| crystal | symmetry | functional | remark | bandgap calculated with the PBE0 hybrid functional [eV] | expt. |
|---|---|---|---|---|---|
| HfO2 | Pca21 | PBE0 | - | 6.85 | HfO2 (monoclinic, P21/c): band gap = 5.8 eV |
| ErKBr<sub>4</sub> | P2/c | PBE0 | 4f levels left out | 6.12 | - |
| VNb<sub>31</sub>Mg<sub>16</sub>O<sub>96</sub> | P1 | PBE0 | - | 4.95 | - |
| HfK<sub>2</sub>Br<sub>6</sub> | P2<sub>1</sub>/c | PBE0 | - | 5.27 | - |
| Ag8Mg16Ga7SbTe32 | I-42m | PBE0 | - | 2.00 | - |
| Be<sub>7</sub>CdAg<sub>16</sub>Si<sub>8</sub>Te<sub>32</sub> | I-4 | PBE0 | - | 2.31 | - |
| AlI3Cl6 | P-1 | PBE0 | - | 3.21 | - |
| MoSi<sub>8</sub>As<sub>7</sub>S<sub>8</sub> | P1 | PBE0 | - | 2.08 | - |